First-principles data

Q: What does harmonic transition-state theory on RPBE//rev-vdW-DF2 give for the reaction Rh(EtCp)(cod)* → Rh(cod)* + (EtCp)* on Rh(211) precovered with 11.2 H per nm² (1.78 nm² cell, cod: 1,5-cyclooctadiene) (remark: may be too fast, as any rise to the separated fragments isn't counted)?
A: The log10 of the reaction probability per collision from the gas (300 °C, if the layer doesn't block it) is -16.3.

Q: What does r²SCAN with HSE06 band edges give for a Nb-on-Zn substitution (NbZn) in sphalerite zinc selenide (remark: a further charge may be stable; a charge may not be stable)?
A: The highest stable charge is 3 e.

Task: estimate the HSE06 at r²SCAN's lattice result for a P–Mg defect pair (PIn–MgIn) in zinc-blende indium phosphide (space group F-43m, #216) (charge 0, C1 symmetry) (remark: further local modes may be missing).
Answer: mean distance from P to 3 P neighbours (for the defect's P, 64-site cell, one k-point) 2.326 Å and mean distance from Mg to 3 P neighbours (for the defect's Mg, 64-site cell, one k-point) 2.526 Å

Q: What does HSE06 on r²SCAN+rVV10 geometries give for HfO2 in the monoclinic P21/c phase, Gd substituting on 12.5% of cation sites and F on 6.25% of anion sites (stress-free, one quasi-random Hf28Gd4O60F4 cell) (remark: not checked against measurements; 4f levels left out)?
A: The calculated band gap (counting any defect levels) is 5.81 eV.

Q: What does PBEsol ΔSCF on r²SCAN+rVV10 geometries give for a Cl atom (bonded to Zr, and to Hf of the surface; one of 2 alike) of intact adsorbed ZrCl4 on a-HfO2 with F coverage of 6.7 nm⁻² (coverage 0.84 per nm²) (remark: not checked against measurements; one small patch, and a learned potential made the glass; the surface is metastable, as it has a lower form; a bond of the surface opens)?
A: The core-level Cl 2p3/2 binding-energy shift (relative to Cl bonded to Zr in gaseous ZrCl4) is -1.13 eV.

Task: estimate the HSE06 result for N on O's site next to N on O's site in hexagonal La2O3 (space group P-3m1) (charge +1, spin 1/2, on the O site with 6 La at a mean 2.73 Å and the O site with 4 La at a mean 2.39 Å, about Cs symmetry, nucleus: La with 6 O at 2.33 to 2.86 Å and 2 N at 2.50 to 2.94 Å, 2.94 Å from the atom with the most spin) (remark: this charge is never the stable one; the isotropic part lacks core polarization).
Answer: isotropic ¹³⁹La hyperfine coupling a 21.5 MHz and axial ¹³⁹La hyperfine coupling b (A∥ = a + 2b) 14.7 MHz

Task: estimate the RPBE//rev-vdW-DF2 result for the reaction Co(iPr-amd)* + O* → Co* + CH3CH(CH3)NC(CH3)(O)NCH(CH3)CH3* on Co(0001) (iPr-amd: N,N'-diisopropylacetamidinate) (remark: this method puts whole depositions too far uphill).
Answer: reaction energy (each species adsorbed separately) 1.86 eV

Q: What does PBEsol+SOC + Landauer transport give for Ti at the Σ5 (310)[001] symmetric tilt grain boundary in bcc W (substituting for W, 6.3 solute atoms per nm²) (remark: the same calculation in r2SCAN missed its lab check on pure metals' clean boundaries; the solute hardly binds there; the solute's site lies off the boundary plane; may not be converged)?
A: The specific resistance added to the clean boundary's is 0.52 fΩ m², the specific resistance is 1.76 fΩ m², the mean electron reflection probability is 58.7 % and the Landauer conductance per area is 0.3330 ×10¹⁵ S/m².

Q: What does r²SCAN-D4//ωB97X-D3(BJ) give for the gas-phase formation of WOI4 and HCl from WOClI3 and HI by protonolysis (remark: the same calculation in ωB97M-V missed its lab check on transition metals' reaction enthalpies)?
A: The reaction enthalpy at 298 K is 10.6 kJ/mol.

Task: estimate the r2SCAN result for In-on-Hf substitutional defect near the amorphous HfO2/amorphous In2O3 heterointerface (1.3 Å into the amorphous HfO2 from interface 1, at a site bonded to 6 O, Fermi level at the VBM of amorphous In2O3, against tetragonal In and hcp Hf) (remark: one site in one model; not converged with the cell's size; not checked against measurements).
Answer: formation energy (charge +1) 6.62 eV, formation energy (charge 0) 7.62 eV and formation energy (charge -1) 8.03 eV

Q: What does LAK ΔSCF on r²SCAN geometries give for a Ti atom (bonded to 2 N at 2.11 Å, 3 O at 2.15 to 2.25 Å and 1 Ti at 2.89 Å; 2.0 Å from the defect's centre; in the electrode's outer plane that the polarization points towards) at an N vacancy (1.1 Å into the electrode from the electrode's outer plane that the polarization points towards) in a stack of orthorhombic Hf0.5Zr0.5O2 slab between the (111) surfaces of two TiN electrodes, with a further 5.6 O atoms per square nanometre (remark: atoms' shifts narrowly missed their lab check; one small model of the interface; the oxide has a head-to-head domain wall)?
A: The core-level Ti 2p binding-energy shift (relative to the same atom without the defect) is -0.32 eV.

Task: estimate the G0W0@ωB97X-D3(BJ)//ωB97X-D3(BJ) result for gaseous Zn(OH)(dmap) (name: (1-dimethylamino-2-propoxo)(hydroxo)zinc) (remark: not checked against measurements).
Answer: binding energy of occupied level 8 (counted from the highest, with levels of like energy grouped) 13.5 eV, binding energy of occupied level 9 (counted from the highest, with levels of like energy grouped) 13.9 eV, binding energy of occupied level 10 (counted from the highest, with levels of like energy grouped) 14.1 eV, binding energy of occupied level 11 (counted from the highest, with levels of like energy grouped) 14.4 eV, binding energy of occupied level 12 (counted from the highest, with levels of like energy grouped) 14.7 eV and binding energy of occupied level 13 (counted from the highest, with levels of like energy grouped) 14.8 eV

Q: What does LAK ΔSCF on r²SCAN geometries give for a metal with a share of the trapped electrons at an O vacancy (charge 0) in amorphous In-Zn oxide (In:Zn = 1:1) (remark: not checked against measurements; a learned potential made the glass; some sites may ionize in a larger cell; some sites include a lasting rearrangement of the glass)?
A: The core-level Zn 2p binding-energy shift (relative to its element's mean in the defect-free film, mean over 10 sites where that is Zn) is 0.15 eV, the core-level Zn 2p binding-energy shift (relative to its element's mean in the defect-free film, lowest of 10 sites where that is Zn) is -0.17 eV, the core-level Zn 2p binding-energy shift (relative to its element's mean in the defect-free film, highest of 10 sites where that is Zn) is 0.45 eV and the scatter (1σ) of the core-level Zn 2p binding-energy shift (over 10 sites where that is Zn) is 0.21 eV.

Q: What does HSE06 give for a H–Li defect pair (H_i–Li_Al) in wurtzite aluminum nitride (space group P63mc, #186) (charge 0, spin 1/2, about Cs symmetry, nucleus: N with 3 Al at 1.82 to 1.85 Å and 1 Li at 1.89 Å, 3.41 Å from the atom with the most spin, mean of 2 alike)?
A: The principal ¹⁴N hyperfine value (smallest in size) is -0.03 MHz, the principal ¹⁴N hyperfine value (middle in size) is -0.07 MHz, the principal ¹⁴N hyperfine value (largest in size) is 4.04 MHz and the core-polarization part of the isotropic ¹⁴N hyperfine coupling is -1.26 MHz.

Task: estimate the rev-vdW-DF2 result for the decomposition of CoCl2* to CoCl* + Cl* over silicon-terminated CoSi2(111) with preadsorbed iodine (6.3 atoms/nm²) (1.12 nm² cell) (remark: the layer has a lower arrangement that the search missed; the saddle has no imaginary mode on a rigid slab; counts from the reactant's rearranged layer; the top may be too high, as its layer is in a higher form than the reactant's).
Answer: Co-Cl distance in the transition state (breaking bond) 3.03 Å, net Bader charge on the adsorbate in the transition state -0.97 e and zero-point correction to the forward barrier -0.02 eV

Q: What does PBEsol on r²SCAN geometries give for B substituting for Ti in amorphous Ti47N33O20 (mean over sites) (remark: not checked against measurements; a learned potential made the glass)?
A: The substitution energy (against bulk B and bulk Ti) is 3.08 eV.